Q: What does CCSD(T)//ωB97X-D3(BJ) give for the gas-phase dissociative electron attachment e⁻ + BMe2(NH3) → BMe2⁻ + NH3 (remark: not checked against measurements)?
A: The thermochemical threshold energy at 0 K is 0.66 eV.